crystal	symmetry	theory	unscreened plasma energy of free electrons [eV]	least unscreened plasma energy over polarisations [eV]	lowest plasmon [eV]	plasmonic quality −ε1/ε2 at 633 nm	sunlight absorbed by an opaque piece [%]	daylight through a 10 nm film [%]
CuN4Ti6	Cmcm	DFT-r2SCAN	2.70	2.39	13.96	0.19	42	28